{"compound": "Au2PTe3I2", "space_group": "Pm", "method": "PET-OMat-S (machine-learned potential)", "remark": "doubtful: the cell and its end members may not have kept one structure", "formation energy referenced to the Pmma phases of AuTe2I and AuP2I [meV per atom]": 11.42}
{"compound": "Au2P3TeI2", "space_group": "Pm", "method": "optB88-vdW", "remark": "doubtful: the cell and its end members may not have kept one structure", "formation energy referenced to the Pmma phases of AuTe2I and AuP2I [meV per atom]": 15.56}
{"compound": "AuPTeI", "space_group": "Pmc21", "method": "DFT (LDA)", "remark": "doubtful: it includes the strain energy of another functional's geometry", "formation energy referenced to the Pmma phases of AuTe2I and AuP2I [meV per atom]": 29.83}